DFT (r2SCAN) gives Fe₁₀N₉ (P4̄m2) a volume per atom of 11.0 Å^3/atom.
DFT (r2SCAN) predicts that AcCmIn₂Po₄ (I4̄m2) has a ΔH_f of -0.90 eV/atom.